1. orthorhombic Ca<sub>2</sub>CdAs<sub>2</sub> (space group Cmc2<sub>1</sub>, no. 36): r2SCAN+rVV10 linear strain along a (%) per 1% increase in volume 0.16, per cent change in b-axis length for a unit-cell volume change of 1 per cent 0.20, percentage change in lattice constant c for a volume change of 1% 0.64
2. Sc4Bi3Te (space group Cmmm): r2SCAN+rVV10 linear strain along a (%) per 1% increase in volume 0.33, per cent change in b-axis length for a unit-cell volume change of 1 per cent 0.34, percentage change in lattice constant c for a volume change of 1% 0.33
3. tetragonal MgHg<sub>2</sub>Cd<sub>2</sub>Se<sub>5</sub> (space group I-4m2, no. 119): r2SCAN+rVV10 linear strain along a (%) per 1% increase in volume 0.32, percentage change in lattice constant c for a volume change of 1% 0.35
4. RbFe(SeO3)(SeO4) (space group R-3m): r2SCAN+U linear strain along a (%) per 1% increase in volume 0.05, percentage change in lattice constant c for a volume change of 1% 0.89
5. hexagonal-diamond Ge: r2SCAN linear strain along a (%) per 1% increase in volume 0.34, percentage change in lattice constant c for a volume change of 1% 0.32
6. tetragonal MnFe<sub>7</sub> (space group I4/mmm, no. 139): r2SCAN linear strain along a (%) per 1% increase in volume 0.36, percentage change in lattice constant c for a volume change of 1% 0.29
7. rhombohedral Sn<sub>5</sub>(PO<sub>4</sub>)<sub>6</sub> (space group R-3, no. 148): r2SCAN linear strain along a (%) per 1% increase in volume 0.47, percentage change in lattice constant c for a volume change of 1% 0.06
8. rhombohedral Ni<sub>2</sub>AuSn<sub>4</sub> (space group R-3m, no. 166): r2SCAN linear strain along a (%) per 1% increase in volume 0.34, percentage change in lattice constant c for a volume change of 1% 0.33
9. monoclinic Cu<sub>2</sub>ZnSiSe<sub>3</sub>S (space group Cm, no. 8): r2SCAN linear strain along a (%) per 1% increase in volume 0.34, per cent change in b-axis length for a unit-cell volume change of 1 per cent 0.32, percentage change in lattice constant c for a volume change of 1% 0.33
10. monoclinic CaFeF<sub>5</sub> (space group P2<sub>1</sub>/c, no. 14): r2SCAN+U linear strain along a (%) per 1% increase in volume 0.64, per cent change in b-axis length for a unit-cell volume change of 1 per cent 0.12, percentage change in lattice constant c for a volume change of 1% 0.28
11. InTaSe2 (space group P-6m2): r2SCAN linear strain along a (%) per 1% increase in volume 0.28, percentage change in lattice constant c for a volume change of 1% 0.44
12. rhombohedral AgBS<sub>2</sub> (space group R3c, no. 161): r2SCAN linear strain along a (%) per 1% increase in volume 0.01, percentage change in lattice constant c for a volume change of 1% 0.98
13. delta-Pd<sub>2</sub>Al<sub>3</sub>: r2SCAN linear strain along a (%) per 1% increase in volume 0.36, percentage change in lattice constant c for a volume change of 1% 0.28
14. L10 MnIr (space group P4/mmm, no. 123): r2SCAN linear strain along a (%) per 1% increase in volume 0.33, percentage change in lattice constant c for a volume change of 1% 0.34
15. NiAs-type MnSb: r2SCAN linear strain along a (%) per 1% increase in volume 0.25, percentage change in lattice constant c for a volume change of 1% 0.49
16. GaVO4 (space group C2/m): r2SCAN linear strain along a (%) per 1% increase in volume 0.23, per cent change in b-axis length for a unit-cell volume change of 1 per cent 0.14, percentage change in lattice constant c for a volume change of 1% 0.62
17. AlV2O4 (space group I41/amd): r2SCAN+U (remark: In frozen waves, with the same functional and other k-points, the mode nearest to the one at 254i cm⁻¹ lies at 235i, so that frequency is doubtful; In frozen waves, with the same functional and other k-points, the mode nearest to the one at 187i cm⁻¹ lies at 158i, so that frequency is doubtful) linear strain along a (%) per 1% increase in volume 0.33, percentage change in lattice constant c for a volume change of 1% 0.35
18. yavapaiite-type BaGe(PO<sub>4</sub>)<sub>2</sub>: r2SCAN linear strain along a (%) per 1% increase in volume 0.52, per cent change in b-axis length for a unit-cell volume change of 1 per cent 0.06, percentage change in lattice constant c for a volume change of 1% 0.39
19. rhombohedral GdAlO<sub>3</sub> (space group R-3c, no. 167): r2SCAN linear strain along a (%) per 1% increase in volume 0.32, percentage change in lattice constant c for a volume change of 1% 0.37
20. ZnWO4 (space group P2/c): r2SCAN linear strain along a (%) per 1% increase in volume 0.35, per cent change in b-axis length for a unit-cell volume change of 1 per cent 0.45, percentage change in lattice constant c for a volume change of 1% 0.21
21. LaOS (space group Cmce): r2SCAN linear strain along a (%) per 1% increase in volume 0.42, per cent change in b-axis length for a unit-cell volume change of 1 per cent 0.29, percentage change in lattice constant c for a volume change of 1% 0.29
22. hexagonal GdInO<sub>3</sub>: r2SCAN linear strain along a (%) per 1% increase in volume 0.37, percentage change in lattice constant c for a volume change of 1% 0.26
23. trigonal MnFeGe (space group P-3m1, no. 164): r2SCAN linear strain along a (%) per 1% increase in volume 0.17, percentage change in lattice constant c for a volume change of 1% 0.66
24. alpha-Sn<sub>2</sub>P<sub>2</sub>O<sub>7</sub>: r2SCAN linear strain along a (%) per 1% increase in volume 0.53, per cent change in b-axis length for a unit-cell volume change of 1 per cent 0.03, percentage change in lattice constant c for a volume change of 1% 0.60